First-principles data

1. (110) Fe$_5$Co$_3$PdNi surface (P4mm), 3.8 Å thick: SevenNet-l3i5 (machine-learned potential) E$_{surf}$ 1.75 J/m²
2. Pd5Cu4 (I4/mmm), (101) surface, 10.1 Å film: WC (remark: doubtful: it includes the strain energy of another functional's geometry) E$_{surf}$ 2.04 J/m²
3. (110) Al$_2$SiS surface (I$\bar{4}$2d), 15.7 Å thick: LDA (remark: doubtful: it includes the strain energy of another functional's geometry) E$_{surf}$ 0.88 J/m²
4. (100) Ca$_3$Rh surface (Pnma), 7.6 Å thick: SevenNet-l3i5 (machine-learned potential) E$_{surf}$ 0.36 J/m²
5. LiAgSO4 (I-4), (100) surface, 5.1 Å film: r²SCAN E$_{surf}$ 0.37 J/m²
6. (100) NiHfAs$_2$ surface (P4/nmm), 5.7 Å thick: HISS (remark: doubtful: it includes the strain energy of another functional's geometry) E$_{surf}$ 1.55 J/m²
7. (110) MgFeRhPt surface (F$\bar{4}$3m), 8.6 Å thick: r²SCAN E$_{surf}$ 1.65 J/m²
8. MgZnGa (P-6m2), (11-20) surface, 10.8 Å film: r²SCAN E$_{surf}$ 0.92 J/m²